## aluminum arsenide (AlAs), V_As-Te_As associate, charge 0, atom: As with 4 Al at 2.44 to 2.46 Å, 4.1 Å from the defect
r2SCAN meta-GGA results
remark: leaves out electrons in basins with no nucleus
QTAIM atomic charge of As in the ground state: -1.99 e
Bader charge difference Δq of As (defective minus pristine crystal): 0.00 e

## gallium arsenide (GaAs), C_As-As_Ga associate, charge +1, atom: As with 1 C at 2.01 Å and 3 As at 2.53 Å, part of the defect
r2SCAN meta-GGA results
QTAIM atomic charge of As in the ground state: 0.35 e
Bader charge difference Δq of As (defective minus pristine crystal): 1.02 e

## CuAu-type In0.5Ga0.5As, technetium replacing gallium, In and Ga in alternate (001) planes (the real alloy is mostly random), charge 0, atom: As with 1 Tc at 2.40 Å, 1 Ga at 2.50 Å and 2 In at 2.65 Å, 2.4 Å from the defect
r2SCAN meta-GGA results
QTAIM atomic charge of As in the ground state: -0.59 e
Bader charge difference Δq of As (defective minus pristine crystal): 0.10 e